DFT results

| formula | system | functional | remark | Be 1s initial-state CLS vs. Be_Ga (q = -1) [eV] | Be 1s XPS shift due to final-state effects (referenced to beryllium substituting for gallium in the -1 charge state) [eV] |
|---|---|---|---|---|---|
| GaAs | v_As-Be_Ga pair, charge +2, atom: Be with 3 As at 2.21 Å, part of the defect | r2SCAN ΔSCF | such values missed their lab check, which had only other elements; one k-point can split like atoms by about 0.3 eV; functionals differ on Be's initial-state shifts | 0.94 | 0.19 |